| Formula | Case | Method | Remark | Bader charge of the reacting La atom at the transition state [e] | Bader charge of the reacting O atom at the transition state [e] | Bader charge of the reacting Mo atom at the transition state [e] | Bader charge of the reacting Cl atom at the transition state [e] |
|---|---|---|---|---|---|---|---|
| hydroxylated hexagonal La2O3(0001), with 10.0 OH per nm² | reaction MoCl5 → MoCl4* + Cl*, 1.20 nm² cell | r2SCAN+rVV10 | other bonds change too; the slab has a lower form; the surface has many forms, and lower ones may exist | 2.13 | -0.96 | 2.22 | -0.77 |